Computed values

r2SCAN+rVV10 gives Pt(001) on Si3N4(0001) (α-silicon nitride structure) (remark: this method failed its lab check) a work of separation of 2.41 J/m², a work of adhesion (at most twice the metal's surface energy) of 2.41 J/m² and a contact angle of 92 degrees.
r2SCAN+rVV10 predicts that tetragonal Mo5Si3(101) on tetragonal Nb3B2(100) has a work of separation of 5.06 J/m², a shortest distance across of 2.02 Å and a contact potential of 0.72 eV.
r2SCAN+rVV10 gives hexagonal WSe2(0001) on γ-Bi2MoO6(100) a work of separation of 0.39 J/m², a shortest distance across of 3.03 Å and an interface dipole of -0.22 eV.
r2SCAN+rVV10 predicts that tetragonal AgInS2(101) on hexagonal Si3N4(11-20) has a work of separation of 1.70 J/m², a shortest distance across of 1.80 Å and an interface dipole of -1.47 eV.
r2SCAN+rVV10 gives cubic GaSb(110) on cubic CuI(110) a work of separation of 0.82 J/m², a shortest distance across of 2.48 Å and an interface dipole of 0.03 eV.
r2SCAN+rVV10 predicts that hexagonal InN(10-10) on trigonal CaCd2Sb2(10-11) has a work of separation of 1.11 J/m², a shortest distance across of 2.15 Å and an interface dipole of 0.68 eV.
r2SCAN+rVV10 predicts that tetragonal CuGaS2(110) on tetragonal CuAlS2(110) has a work of separation of 1.49 J/m², a shortest distance across of 2.26 Å and an interface dipole of -0.07 eV.
r2SCAN+rVV10 gives hcp Er(0001) on orthorhombic BaPd(010) a work of separation of 1.60 J/m², a shortest distance across of 2.65 Å and a contact potential of 1.29 eV.
r2SCAN+rVV10 predicts that hexagonal Nb2AlC(0001) on tetragonal CoPt(101) has a work of separation of 5.19 J/m², a shortest distance across of 2.48 Å and a contact potential of -0.25 eV.
r2SCAN+rVV10 predicts that cubic Nb3Sn(110) on trigonal Te(10-10) (remark: this method failed a lab check: work of separation) has a work of separation of 3.61 J/m².
r2SCAN+rVV10 gives tetragonal MgSiAs2(001) on rhombohedral NaScO2(10-11) a work of separation of 0.93 J/m², a shortest distance across of 1.98 Å and an interface dipole of 2.15 eV.
r2SCAN+rVV10 gives I-42d ZnSiAs2(110) on F-43m GaP(110) a work of separation of 1.92 J/m², a shortest distance across of 2.28 Å and an interface dipole of -0.05 eV.
r2SCAN+rVV10 predicts that anti-ThCr2Si2-type Gd2BiO2(103) on bcc Mo(110) has a work of separation of 2.24 J/m², a shortest distance across of 2.06 Å and a contact potential of -0.82 eV.
r2SCAN+rVV10 gives an Os(0001) coating on rock salt-type TaC(001) a work of separation of 3.82 J/m², a work of adhesion (at most twice the metal's surface energy) of 3.82 J/m², a contact angle of 87 degrees and a spacing of 2.12 Å.
r2SCAN+rVV10 predicts that Fm-3m PbS(110) on Ia-3d Gd3Ga5O12(110) has a work of separation of 1.33 J/m², a shortest distance across of 2.23 Å and an interface dipole of 1.06 eV.
r2SCAN+rVV10 predicts that cubic La2O3(110) on rhombohedral BaTiO3(11-20) has a work of separation of 1.07 J/m², a shortest distance across of 2.34 Å and an interface dipole of -1.63 eV.
r2SCAN+rVV10 gives Pnma PtSi(101) on Fm-3m ZrN(100) a work of separation of 2.43 J/m², a shortest distance across of 1.93 Å and a contact potential of 2.94 eV.
r2SCAN+rVV10 gives an Ir(111) coating on scheelite-type PbWO4(101) (remark: this method failed a lab check: a work of adhesion's change between two substrates) a work of separation of 0.74 J/m², a work of adhesion (at most twice the metal's surface energy) of 0.74 J/m² and a contact angle of 138 degrees.
r2SCAN+rVV10 gives P63mc AlN(11-20) on Cm AlGa3N4(010) [wurtzite (11-20)] a work of separation of 4.84 J/m², a shortest distance across of 1.88 Å and an interface dipole of -0.32 eV.
r2SCAN+rVV10 predicts that hexagonal AlN(11-20) on cubic SiGe(110) has a work of separation of 1.93 J/m², a shortest distance across of 1.79 Å and an interface dipole of -1.22 eV.
r2SCAN+rVV10 gives trigonal BaMg2As2(0001) on monoclinic As2Te3(201) a work of separation of 0.38 J/m², a shortest distance across of 2.67 Å and an interface dipole of -0.39 eV.
r2SCAN+rVV10 gives cubic InSb(110) on monoclinic Cu2SnS3(010) a work of separation of 0.71 J/m², a shortest distance across of 2.51 Å and an interface dipole of -0.91 eV.
r2SCAN+rVV10 predicts that P42/mnm TaO2(100) on P63/mmc WSe2(0001) (remark: this method failed a lab check: work of separation) has a work of separation of 0.30 J/m².
r2SCAN+rVV10 predicts that hexagonal Tc(10-11) on enargite-type Cu3PSe4(010) (remark: this method failed a lab check: work of separation) has a work of separation of 3.27 J/m².